Computed values

Crystal	Space group	System	Functional	Remark	Result
PbSrH$_2$O$_2$ClBr	#156	+1.6% strain applied along the [11-20] axis	MS1	-	calculated smallest direct gap 4.115 eV
Al$_2$GaPdIr$_2$Hf$_3$	#38	-	DFT-LDA	-	density of states within about 0.2 eV of the Fermi level 0.429 states/eV per atom
PdAg2Se	Cmcm	-	DFT (PBEsol)	-	density of states within about 0.2 eV of the Fermi level 0.146 states/eV per atom
ordered Hg$_{0.4}$Zn$_{0.6}$S$_{0.6}$Te$_{0.4}$	#160	-	HSE06 hybrid DFT	-	volume 25.9 Å³/atom
ordered Mg$_{0.5}$Hg$_{0.5}$PbAs$_2$	#82	-	r2SCAN meta-GGA	-	volume 29.7 Å³/atom
Cu$_3$Ir	#12	(001) biaxial strain, ε$_∥$ = +2%, ε$_⊥$ = 0	r2SCAN meta-GGA	-	density of states within about 0.2 eV of the Fermi level 0.673 states/eV per atom; mean Fermi velocity 3.793 10⁵ m/s; mean in-plane stress, positive in tension 8.255 GPa
Mn$_2$BaPAs	#107	-	DFT-LDA	-	density of states within about 0.2 eV of the Fermi level 0.679 states/eV per atom; spin polarisation near the Fermi level -30.23 %; largest spin moment on one atom 1.432 μB; magnetocrystalline anisotropy (positive for an easy axis) 0.114 meV/atom; magnetocrystalline anisotropy per volume (positive for an easy axis) 0.981 MJ/m³; orbital moment of the most magnetic element 0.042 μB
Ag2HgSiSe2Te2	Pm	-	r2SCAN meta-GGA	-	density 6.240 g/cm³; mean distance to the nearest neighbour 2.499 Å; lattice constant a 7.436 Å; lattice constant b 8.630 Å; lattice constant c 7.551 Å; β of the conventional cell 109.6 °
Zn$_3$Mg$_3$Se$_5$Te	#156	-	DFT (PBEsol)	-	calculated smallest direct gap 0.734 eV
FeAlAg$_2$Cl$_6$I$_2$	#1	spin-paired calculation	r2SCAN meta-GGA	-	energy relative to the ferromagnetic start 2545 meV per Fe atom
Cu2NiO2	C2/c	spins 90° spiral	HSE06 hybrid DFT	doubtful: the k-mesh, or the interpolation on it, may be too coarse	energy relative to the parallel start 7.220 meV per Ni atom
Hf2Pb2C	R-3m	-	DFT-LDA	-	volume 19.9 Å³/atom